Calculated properties

Crystal, Case, Theory, Remark, Result
amorphous Al2O3 with 7.2 OH/nm², "reaction O-H* + MoO2Cl2 → O-MoO2Cl* + HCl at a full inhibitor layer of butyl(dimethylamino)dimethylsilane (bound by SiMe2(nBu)(NMe2) + H* → SiC6H15* + C2H7N; 2.7 per nm²), 1.11 nm² cell", r2SCAN+rVV10, one patch of a glass that a learned potential made; the slab has a lower form, d(H–Cl) of the reacting pair at the TS 1.38 Å; d(Mo–O) of the reacting pair at the TS 2.03 Å; d(O–H) of the reacting pair at the TS 1.55 Å; d(Mo–Cl) of the reacting pair at the TS 2.74 Å
amorphous Ta2O5 with 4.7 OH/nm², "reaction O-H* + HfCl4 → O-HfCl3* + HCl at a full inhibitor layer of (dimethylamino)trimethylsilane (bound by SiMe3(NMe2) + H* → SiC3H9* + C2H7N; 3.9 per nm²), less one molecule per cell,, 1.27 nm² cell", r2SCAN+rVV10, one patch of a glass that a learned potential made; the slab has a lower form, d(H–Cl) of the reacting pair at the TS 1.33 Å; d(Hf–O) of the reacting pair at the TS 1.96 Å; d(O–H) of the reacting pair at the TS 1.75 Å; d(Hf–Cl) of the reacting pair at the TS 2.75 Å
"amorphous Si3N4 film surface with NH2 and NH site densities of 4.3 and 4.3 nm⁻², respectively", "reaction [C2H4S2]H* + MoO2Cl2 → [C2H4S2]MoO2Cl* + HCl at a full inhibitor layer of 1,2-ethanedithiol (bound by ethanedithiol + NH2* → C2H5S2* + NH3; 3.4 per nm²), 1.16 nm² cell", r2SCAN+rVV10, one patch of a glass that a learned potential made; the reference layer relaxed to a lower form; the slab has a lower form, d(H–Cl) of the reacting pair at the TS 1.42 Å; d(Mo–S) of the reacting pair at the TS 2.53 Å; d(S–H) of the reacting pair at the TS 1.81 Å; d(Mo–Cl) of the reacting pair at the TS 2.90 Å
Si(100)-(2×1):H with one H per dimer atom, "reaction Si-H* + MoCl5 → Si-MoCl4* + HCl at a full inhibitor layer of butylphosphonic acid (bound by BuPO3H2 + H* → PC4H10O3* + H2; 5.1 per nm²), less one molecule per cell,, 1.18 nm² cell", r2SCAN+rVV10, an unconfirmed saddle, d(H–Cl) of the reacting pair at the TS 1.52 Å; d(Mo–Si) of the reacting pair at the TS 2.82 Å; d(Si–H) of the reacting pair at the TS 1.87 Å; d(Mo–Cl) of the reacting pair at the TS 2.41 Å
amorphous SiO2 with 4.1 OH/nm², "reaction O-H* + MoO2Cl2 → O-MoO2Cl* + HCl at a full inhibitor layer of dichlorodimethylsilane (bound by SiMe2Cl2 + H* → SiC2H6Cl* + HCl; 2.8 per nm²), less one molecule per cell,, 1.45 nm² cell", r2SCAN+rVV10, one patch of a glass that a learned potential made; the slab has a lower form, d(H–Cl) of the reacting pair at the TS 1.48 Å; d(Mo–O) of the reacting pair at the TS 2.00 Å; d(O–H) of the reacting pair at the TS 1.30 Å; d(Mo–Cl) of the reacting pair at the TS 2.77 Å
"OH-covered Cu2O(100) (5.6 bridging OH per nm²), a model for native Cu oxide", "reaction O-H* + MoCl5 → O-MoCl4* + HCl at a full inhibitor layer of (dimethylamino)trimethylsilane (bound by SiMe3(NMe2) + H* → SiC3H9* + C2H7N; 2.8 per nm²), 1.43 nm² cell", r2SCAN+rVV10, an unconfirmed saddle, d(H–Cl) of the reacting pair at the TS 1.37 Å; d(Mo–O) of the reacting pair at the TS 1.81 Å; d(O–H) of the reacting pair at the TS 1.54 Å; d(Mo–Cl) of the reacting pair at the TS 2.90 Å
amorphous TiO2 with 4.1 OH/nm², "reaction O-H* + MoO2Cl2 → O-MoO2Cl* + HCl at a full inhibitor layer of butylphosphonic acid (bound by BuPO3H2 + OH* → PC4H10O3* + H2O; 3.4 per nm²), less one molecule per cell,, 1.46 nm² cell", r2SCAN+rVV10, an unconfirmed saddle; one patch of a glass that a learned potential made; the reference layer relaxed to a lower form, d(H–Cl) of the reacting pair at the TS 1.38 Å; d(Mo–O) of the reacting pair at the TS 1.88 Å; d(O–H) of the reacting pair at the TS 1.49 Å; d(Mo–Cl) of the reacting pair at the TS 3.61 Å